La6P2Se3S [C2/m, monoclinic], (1 0 0)-oriented surface, top layer La2PSe, then La2SeS by r2SCAN+rVV10 => surface energy 0.83 J/m2